CoYC$_{2}$ (Amm2) by DFT (r2SCAN) → net moment 0.00 μB per atom
V$_{3}$ZnO$_{8}$ (Iba2) by r2SCAN+U → energy of a vacancy of O in a face 3.84 eV